- PtCl3I (C2/m), -2.4% biaxial strain in the (001) plane: PET-MAD-S 1.6+D3(BJ) (machine-learned potential) atomic volume 24 Å³ per atom
- Cu4SnIn (F-43m): r2SCAN atomic volume 15 Å³ per atom
- Sn2GeSi5 (P3m1): PBEsol atomic volume 24 Å³ per atom
- ScZnAlO4 (R3m): r2SCAN atomic volume 11 Å³ per atom
- PtZr2S3Se3 (P3m1): vdW-DF3-opt2 atomic volume 22 Å³ per atom
- VAg3S3Se (R3m): HSE06 atomic volume 28 Å³ per atom
- CrBa2SbO6 (Fm-3m), +1.5% biaxial strain in the (111) plane: PET-OMat-S (machine-learned potential) atomic volume 14 Å³ per atom
- MgSr2Se3 (Immm): PBEsol atomic volume 27 Å³ per atom